Simulation summary

surface step CCHCHCHC(C)CHC* + O* → CCHC(C)CHCHCC* + OH* on the (0001) face of ruthenium by RPBE//rev-vdW-DF2 (remark: not checked against measurements) => Δ_rE for separately adsorbed species 1.26 eV
reaction MoH2(Cp)* → MoH2* + (Cp)* on Mo(321) by r2SCAN+rVV10//rev-vdW-DF2 (remark: this method puts whole depositions too far uphill) => Δ_rE for separately adsorbed species -0.17 eV